compound & space group & case & functional & result \\
\hline
AgAl$_{6}$ & R$\bar{3}$m, No. 166 & - & HSE06 & density of states within about 0.2 eV of the Fermi level 0.304 states/eV per atom \\
Ir$_{8}$Co (100) surface & I4/mmm, No. 139 & 4.0 Å film & LDA+SOC & work function 5.29 eV \\
YSc2Al & P4mm & In substituting for Al, 1 in 8 & HSE03 & density of states within about 0.4 eV of the Fermi level 1.009 states/eV per atom \\
CaAlSi (110) surface & I4$_{1}$md, No. 109 & 13.4 Å film & r2SCAN+D3(BJ) & density of states within about 0.2 eV of the Fermi level 0.344 states/eV per atom \\
TaPd6Cu5 & - & (010) film, about 12 Å thick ({110} on the underlying tetragonal axes), with Ag for the outermost Cu & LDA & work function 4.84 eV \\
Pt2CuAl & P4/mmm & In substituting for Cu, 1 in 8 & HSEsol & density of states within about 0.4 eV of the Fermi level 0.174 states/eV per atom \\
HfTi$_{5}$V$_{2}$N$_{4}$ & Pm, No. 6 & neutral titanium vacancy defect (site 3 of 5), 36-atom cell & rev-vdW-DF2 & density of states within about 0.4 eV of the Fermi level 0.633 states/eV per atom \\
InGa$_{6}$AlN$_{8}$ & P3m1, No. 156 & neutral gallium vacancy defect (site 2 of 6), 48-atom cell, from the pure elements & r2SCAN+D4 & formation energy 7.40 eV \\
Mn$_{2}$Al$_{5}$ & R$\bar{3}$m, No. 166 & neutral aluminum vacancy defect (11-fold site), 28-atom cell & PBEsol & density of states within about 0.4 eV of the Fermi level 0.712 states/eV per atom \\
SrPtCu4 & P-6m2 & Ca substituting for Sr, 1 in 6 & LDA & density of states within about 0.4 eV of the Fermi level 0.286 states/eV per atom \\
Sr$_{2}$AgGa$_{4}$Ge$_{3}$ & C222, No. 21 & - & LDA & density of states within about 0.4 eV of the Fermi level 0.318 states/eV per atom \\
Ru$_{2}$CoNi$_{2}$Al$_{5}$ & P4/mmm, No. 123 & iridium-on-ruthenium substitution, 1 in 8 & PBEsol & density of states within about 0.4 eV of the Fermi level 0.461 states/eV per atom; spin polarisation near the Fermi level 3.68 %; net spin moment of the cell 1.661 μB; largest spin moment on one atom 0.471 μB \\